Computed values

PBE0-D3(BJ) predicts that gaseous [WH5]2 has a shortest W-H distance (centre to ligand) of 1.691 Å, a longest W-H distance (centre to ligand) of 2.144 Å, an intrinsic atomic orbital charge on the central W of 0.69 e, a Bader charge on the central W of 1.55 e and a distance between the two central atoms of 2.404 Å.